trigonal HfZrPtS6 (space group P3m1)
functional: r2SCAN+D3(BJ)
calculated band gap: 0.86 eV

monoclinic Al2STeSe (space group Cc)
functional: HSE06
calculated band gap: 3.37 eV